First-principles data

1. LuSc(BO₃)₂ in #167: DFT (PBE) formation energy per atom -3.02 eV atom⁻¹